Simulation summary

Compound  Case  Method  Remark  LTC at 300 K with the defect modelled solely by its mass difference ΔM [W m⁻¹ K⁻¹]
4H-carborundum  Ge-for-C substitution, 4H polytype, hexagonal (h) C site, charge +2, 2 unpaired electrons, no free-carrier scattering, 1e20 defects/cm³, averaged over directions  r²SCAN + T-matrix and Boltzmann transport  this method missed its lab check on dopants that give free carriers; leaves out scattering by the defect's spin or reorientation; rough, as its electronic state depends on the k-points; the force constants are rough; sensitive to a small gap between the defect's levels  201